r2SCAN50 gives a neutral Mg vacancy (6-fold site) in SnZnMgO₄ (space group Cm, no. 8) (supercell size: 28 atoms) a net spin moment of the cell of 2 μB and a largest spin moment on one atom of 0.879 μB.
r2SCAN gives a neutral O vacancy (next to 1 Al, 1 Ga and 2 Ni) in NiGaAlO4 (space group Imma) (28-atom cell) (remark: not the ground state) a net spin moment of the cell of 8 μB and a largest spin moment on one atom of 1.658 μB.
optB88-vdW gives Pt substituting for V in tetragonal LaVO4 (space group I41/amd) (12.5% Pt) a net spin moment of the cell of 1 μB and a largest spin moment on one atom of 0.427 μB.
r2SCAN+rVV10 gives Pd substituting for Cu in CuPN2 (space group I-42d) (1 in 16) a net spin moment of the cell of 1 μB and a largest spin moment on one atom of 0.574 μB.
HSE06 predicts that a neutral Se-on-Mn antisite (7-fold site) in MnSe (space group R-3m) (24-atom cell) (remark: not the ground state) has a net spin moment of the cell of 51 μB and a largest spin moment on one atom of 4.564 μB.
PBEsol gives Cr on the Co site in L12 Co₃Ta (space group Pm3̄m, no. 221) (1-in-24 replacement) (remark: doubtful) a net spin moment of the cell of 1.611 μB.
PBEsol+U gives a neutral Ni vacancy in HgNiF₆ (space group R3̄, no. 148) (supercell size: 32 atoms) a net spin moment of the cell of 2 μB and a largest spin moment on one atom of 0.156 μB.
LDA predicts that In on the Be site in ordered BeZnS₀.₅Te₁.₅ (space group P4̄m2, no. 115) (1-in-8 replacement) (remark: doubtful) has a net spin moment of the cell of 0.108 μB and a largest spin moment on one atom of 0.026 μB.
r2SCAN gives Co on the Ge site in rutile GeO₂ (1-in-8 replacement) a net spin moment of the cell of 1 μB and a largest spin moment on one atom of 0.773 μB.
PBEsol predicts that a neutral Sn vacancy in ordered Mg₁.₅Cd₀.₅SnO₄ (space group C2/m, no. 12) (supercell size: 28 atoms) has a net spin moment of the cell of 3.998 μB and a largest spin moment on one atom of 0.597 μB.
r2SCAN+rVV10 gives Sb on the Bi site in NbBiMnO₅ (space group P1, no. 1) (1-in-4 replacement) a net spin moment of the cell of 0.000 μB and a largest spin moment on one atom of 4.299 μB.
PBEsol predicts that Ge substituting for As in AsNbO4 (space group P21) (1 in 4) has a net spin moment of the cell of 1 μB and a largest spin moment on one atom of 0.148 μB.